Co<sub>2</sub>LaGe in P6<sub>3</sub>/mmc was studied in DFT (r2SCAN), where its mean Bader basin volume (La) equals 25.1 Å³, its mean Bader basin volume (Co) equals 15.3 Å³ and its mean Bader basin volume (Ge) equals 21.1 Å³.